First-principles data

## WAl2 (Cmcm), at 6 GPa
optB88-vdW results
remark: without LO-TO splitting
top zone-centre optical mode: 421 cm^-1